First-principles data

## non-crystalline InGaZnO4 formed by cooling at 3 kelvin per picosecond, O atom (bonded to 2 In and 2 Ga; 3.04 Å from the defect) at interstitial H (charge -1; as a hydroxyl; nearest metals Ga at 2.4 Å, Ga at 2.4 Å, In at 2.6 Å, In at 2.7 Å and In at 2.9 Å)
DFT (r2SCAN) results
remark: such values missed their lab check; a learned potential made the glass; metals trap two of the electrons, and in HSE06 such forms are almost never as stable as charge +1
quadrupole coupling C_Q of ¹⁷O: 2.10 MHz
field-gradient asymmetry η: 0.86